{"compound": "hydroxylated α-cristobalite SiO2(101) (single silanols, 4.9 OH/nm²)", "system": "reaction O-W(NtBu)2(NMe2)* + NH3 → O-W(NtBu)2(NH2)* + HNMe2 (co-reactant's ligand exchange; following O-H* + W(NtBu)2(NMe2)2 → O-W(NtBu)2(NMe2)* + HNMe2; the grafted W is bonded to one O of the surface), 1.63 nm² supercell", "method": "RPBE//r²SCAN+rVV10", "remark": "not checked against measurements", "pre-reaction adsorption energy (negative = energetically favorable) [eV]": -0.35, "reaction energy with reactants and products at infinite separation [eV]": 0.12, "energy of reaction ΔE_r at the most favourable site studied (reactants and products both separated) [eV]": 0.00, "reaction energy from isolated reactants to adsorbed products (before desorption) [eV]": 0.91, "desorption energy of the gas-phase product [eV]": -0.79}